[r2SCAN meta-GGA] NiSi (Pnma, no. 62), freestanding 1.17 nm thick membrane with (010) surface orientation, made, 7 atomic layers thick, [001] transport direction, T = 300 K (remark: not checked against measurements): ballistic Landauer conductance per unit width at μ − E_F = -0.2 eV = 7.25 G₀/nm, ballistic Landauer conductance per unit width at μ − E_F = -0.1 eV = 6.66 G₀/nm, ballistic Landauer conductance per unit width at μ − E_F = +0.1 eV = 6.78 G₀/nm, ballistic Landauer conductance per unit width at μ − E_F = +0.2 eV = 7.03 G₀/nm